Simulation summary

When the point defect I_Te in ZrOTe [P4/nmm] (1 in 8) is calculated with LDA (remark: doubtful), the net μ_spin per cell is 0.000 Bohr magnetons and the highest spin moment of any atom is 0.000 Bohr magnetons.

We ran r²SCAN on Cr substituting for Ta in L12 TaRh3 [Pm-3m] (1 in 8) (remark: doubtful: the run may have ended in a false, metastable or unconverged electronic or spin state) and found that its net μ_spin per cell is 0.001 Bohr magnetons and its highest spin moment of any atom is 0.003 Bohr magnetons.

We ran r²SCAN on the point defect F_O (next to 4 Mg and 2 Ni) in MgNiO2 [Pmmm] (1 in 24) (remark: doubtful) and found that its net μ_spin per cell is 0.001 Bohr magnetons and its highest spin moment of any atom is 1.558 Bohr magnetons.

We ran r²SCAN on Bi substituting for Se in FrLiHgSe2 [I-4m2] (1 in 10) and found that its net μ_spin per cell is 1 Bohr magnetons and its highest spin moment of any atom is 0.368 Bohr magnetons.